Calculated properties

crystal	symmetry	case	functional	remark	result
RhAsP	P21/c	(100) surface, 10.9 Å film	HSEsol	-	calculated band gap 0.30 eV
LaBi3In4O12	Pm	-	r2SCAN	doubtful	directional harmonic mean hole mass ⟨1/mh*⟩⁻¹ 3.909 m_e
ordered Hf2.5Ti0.5MoC2N2	C2	-	r2SCAN	-	ρ 11.32 g/cm³; a 6.330 Å; unit cell dimension b 9.047 Å; cell length c 6.333 Å; lattice parameter β (conventional cell) 90.59 deg; avg. distance from Ti to its 6 NNs 2.220 Å
MnPt7	I4/mmm	Mg_{Mn}, 1 in every 4 substituted	PBEsol	-	near-Fermi-level density of states (DOS, window half-width ≈ 0.4 eV) 1.050 states/eV per atom; electron spin polarization in an energy window around EF 1.03 %; maximum site-projected spin moment 3.955 μB
Y2PtIn	P4/mmm	-	PBEsol	without LO-TO splitting	highest-frequency Γ mode without LO–TO splitting 173 cm^-1
rock-salt SnSe	Fm-3m	Br substituting for Se, 1 in 16	LDA	doubtful	substitution energy E_sub -0.16 eV
SrAu2ZnSn(100) slab	I-4m2	film 8.8 angstroms in thickness	HISS	doubtful: it includes the strain energy of another functional's geometry	surface energy per unit area 0.81 J m-2
Na2Ti6O13	C2/m	Cd substituting for Na, 1 in 4	SOGGA11	-	total spin magnetic moment of the cell 1 μB; maximum site-projected spin moment 0.185 μB
Zr2Al3	Fdd2	Ti substituting for Zr, 1 in 12	HSE06	-	substitution energy E_sub 0.64 eV
Ba2CdB2O6	-	(100) film, about 8 Å thick	HSE12s	-	calculated minimum direct band gap 4.346 eV
Hf6IrSb2	P31m	neutral v_{Hf} (14-fold site), 27 atoms per supercell	PBEsol	-	near-Fermi-level density of states (DOS, window half-width ≈ 0.4 eV) 0.687 states/eV per atom
LaY2In6(10-10) slab	P6/mmm	film 14.7 angstroms in thickness	HSE06	doubtful	near-Fermi-level density of states (DOS, window half-width ≈ 0.2 eV) 0.469 states/eV per atom